{"formula": "monoclinic rubidium thulium yttrium telluride (Rb2TmYTe4)", "sg": "No. 10", "xc": "r²SCAN+rVV10 shifted to the HSE06 gap", "index of refraction at 589 nm for light polarized perpendicular to the ab-plane": 2.56, "b-axis refractive index at 589 nm": 2.81, "index of refraction along a at a wavelength of 589 nm": 2.82}
{"formula": "rhombohedral CsLaTeS", "sg": "No. 160", "xc": "r²SCAN+rVV10 shifted to the HSE06 gap", "real part of the refractive index at 589 nm with the electric field perpendicular to c": 2.56, "c-axis refractive index at 589 nm": 2.40}
{"formula": "orthorhombic cesium nickel gallium fluoride (CsNiGaF6)", "sg": "No. 74", "xc": "r²SCAN+U shifted to the HSE06 gap", "index of refraction along a at a wavelength of 589 nm": 1.51, "b-axis refractive index at 589 nm": 1.50, "c-axis refractive index at 589 nm": 1.51}
{"formula": "monoclinic thallium yttrium actinium sulfide (Tl3YAc2S6)", "sg": "No. 12", "xc": "r²SCAN+rVV10 shifted to the HSE06 gap", "index of refraction along a at a wavelength of 589 nm": 2.66, "b-axis refractive index at 589 nm": 2.66, "index of refraction at 589 nm for light polarized perpendicular to the ab-plane": 2.70}
{"formula": "rhombohedral calcium vanadium iodide (Ca3VI8)", "sg": "No. 166", "xc": "r²SCAN+U+rVV10 shifted to the HSE06 gap", "real part of the refractive index at 589 nm with the electric field perpendicular to c": 2.01, "c-axis refractive index at 589 nm": 1.98}
{"formula": "rhombohedral yttrium scandium telluride (Y3ScTe6)", "sg": "No. 148", "xc": "r²SCAN+rVV10 shifted to the HSE06 gap", "real part of the refractive index at 589 nm with the electric field perpendicular to c": 3.37, "c-axis refractive index at 589 nm": 3.38}
{"formula": "Ba2CdPuO6", "sg": "P21/c", "xc": "r²SCAN shifted to the HSE06 gap", "index of refraction for 589 nm light polarized perpendicular to the bc-plane": 2.15, "b-axis refractive index at 589 nm": 2.17, "c-axis refractive index at 589 nm": 2.19}
{"formula": "rhombohedral cesium mercury manganese chloride (Cs3HgMn2Cl9)", "sg": "No. 166", "xc": "r²SCAN+U+rVV10 shifted to the HSE06 gap", "real part of the refractive index at 589 nm with the electric field perpendicular to c": 1.81, "c-axis refractive index at 589 nm": 1.84}
{"formula": "double perovskite NaLaMgWO6", "sg": "No. 12", "xc": "r²SCAN shifted to the HSE06 gap", "n(589 nm) nearly ⊥ ab": 2.06, "n (λ = 589 nm, E at 4° to a)": 2.11, "b-axis refractive index at 589 nm": 2.12}
{"formula": "SrInI3", "sg": "Cmcm", "xc": "r²SCAN+rVV10 shifted to the HSE06 gap", "index of refraction along a at a wavelength of 589 nm": 2.29, "b-axis refractive index at 589 nm": 2.25, "c-axis refractive index at 589 nm": 2.22}
{"formula": "orthorhombic barium strontium manganese sulfide (BaSrMnS3)", "sg": "No. 62", "xc": "r²SCAN+rVV10 shifted to the HSE06 gap", "index of refraction along a at a wavelength of 589 nm": 2.33, "b-axis refractive index at 589 nm": 2.36, "c-axis refractive index at 589 nm": 2.33}
{"formula": "monoclinic TiSn(PO4)2", "sg": "No. 11", "xc": "r²SCAN shifted to the HSE06 gap", "n (λ = 589 nm, E at 37° to a)": 1.96, "refractive index n for 589 nm light polarised at 48° to the c axis": 2.10, "b-axis refractive index at 589 nm": 2.13}
{"formula": "orthorhombic ordered Cs0.5Rb0.5PbF3", "sg": "No. 38", "xc": "r²SCAN shifted to the HSE06 gap", "index of refraction along a at a wavelength of 589 nm": 1.69, "b-axis refractive index at 589 nm": 1.69, "c-axis refractive index at 589 nm": 1.67}
{"formula": "tetragonal Zn2SiS4", "sg": "No. 121", "xc": "r²SCAN shifted to the HSE06 gap", "real part of the refractive index at 589 nm with the electric field perpendicular to c": 2.35, "c-axis refractive index at 589 nm": 2.33}
{"formula": "Pr2(C2O4)3·6H2O", "sg": "P21/c", "xc": "r²SCAN+rVV10 shifted to the HSE06 gap", "b-axis refractive index at 589 nm": 1.56, "refractive index n for 589 nm light polarised at 13° to the c axis": 1.60, "n (λ = 589 nm, E at 21° to a)": 1.68}
{"formula": "monoclinic InTeBr", "sg": "No. 14", "xc": "r²SCAN+rVV10 shifted to the HSE06 gap", "RI at 589 nm (almost normal to the bc plane)": 2.58, "refractive index n for 589 nm light polarised at 3° to the c axis": 2.75, "b-axis refractive index at 589 nm": 2.78}
{"formula": "rhombohedral CaMgPBr", "sg": "No. 166", "xc": "r²SCAN+rVV10 shifted to the HSE06 gap", "real part of the refractive index at 589 nm with the electric field perpendicular to c": 2.39, "c-axis refractive index at 589 nm": 2.34}
{"formula": "K2UO2(C2O4)(SO4)·3H2O", "sg": "P-1", "xc": "r²SCAN+U shifted to the HSE06 gap", "n (λ = 589 nm, E at 37° to a)": 1.59, "n(589 nm) nearly ⊥ ab": 1.60, "refractive index n at 30° from [010] (λ = 589 nm)": 1.63}
{"formula": "tetragonal GdOAt", "sg": "No. 129", "xc": "r²SCAN+rVV10 shifted to the HSE06 gap", "real part of the refractive index at 589 nm with the electric field perpendicular to c": 2.38, "c-axis refractive index at 589 nm": 2.23}
{"formula": "rhombohedral CsAtCl2", "sg": "No. 166", "xc": "r²SCAN+rVV10 shifted to the HSE06 gap", "real part of the refractive index at 589 nm with the electric field perpendicular to c": 1.77, "c-axis refractive index at 589 nm": 2.40}
{"formula": "Li2CeAcSe4", "sg": "P2/m", "xc": "r²SCAN+rVV10 shifted to the HSE06 gap", "index of refraction for 589 nm light polarized perpendicular to the bc-plane": 2.31, "b-axis refractive index at 589 nm": 2.39, "c-axis refractive index at 589 nm": 2.39}
{"formula": "CuGaBrCl3", "sg": "P1", "xc": "r²SCAN+rVV10 shifted to the HSE06 gap", "n (λ = 589 nm, E at 25° to a)": 1.85, "refractive index n at 31° from [010] (λ = 589 nm)": 1.87, "refractive index n at 67° from [010] (λ = 589 nm)": 1.91}
{"formula": "monoclinic Fe6O7F5", "sg": "No. 6", "xc": "r²SCAN+U shifted to the HSE06 gap", "n (λ = 589 nm, E at 42° to a)": 2.04, "refractive index n for 589 nm light polarised at 46° to the c axis": 3.55, "b-axis refractive index at 589 nm": 4.23}
{"formula": "Rb4Y3UTe8", "sg": "R-3m", "xc": "r²SCAN+rVV10 shifted to the HSE06 gap", "real part of the refractive index at 589 nm with the electric field perpendicular to c": 2.41, "c-axis refractive index at 589 nm": 2.36}